Simulation summary

We ran r²SCAN on Hf₂Si₂SbAs in Pmma, #51 and found that its bulk modulus is 122 GPa.
We ran r²SCAN on the (110) facet of TiNb₂Co₂NiSi₃ in P2₁/c, #14 (no spin) and found that its work function is 4.35 eV.
We ran r²SCAN on BiInO₃ in Pnma, #62 and found that its density is 8.50 g/cm³, its energy above competing phases is 51 meV/atom and its cohesive energy is 4.16 eV/atom.
We ran r2SCAN+rVV10 on the (010) facet of Na₂In₂SiSe₆ in Cc, #9 and found that its surface energy is 0.44 J/m2.
When the (2̄11) facet of CaMg₂Mn₂(CN₂)₅ in P1̄, #2 is calculated with HSE06, as a correction to r2SCAN+rVV10, the ionisation energy by HSE06 is 5.15 eV and the electron affinity by HSE06 is 1.08 eV.
We ran r2SCAN+rVV10 on TiSn₂O₄ in P4₂/mbc, #135 and found that its formation energy is -2.27 eV/atom.
When V₆CN in P1̄, #2 is calculated with r²SCAN, the magnetic moment is 0.00 μB/atom.
When HgP2 in P63/mmc is calculated with vdW-DF-cx, the magnetic moment is 0.00 μB/atom.
We ran r2SCANh on Rb₃₁BaAcTi₇O₃₂ in P1, #1 and found that its formation energy is -2.20 eV/atom.
We ran r2SCAN+rVV10 on In₃Al₃SiS₈ in C2, #5 and found that its computed band gap is 0.74 eV.
When the (100) facet of Zn₄(O₂)(SeO₄)₃ in I4̄, #82 is calculated with r²SCAN, the surface energy is 0.53 J/m2.
When ZnTa₂O₆ in P3̄, #147 is calculated with r²SCAN, the computed band gap is 3.89 eV. As measured, ZnTa2O6 (Pbcn) has a band gap of 4.36 eV.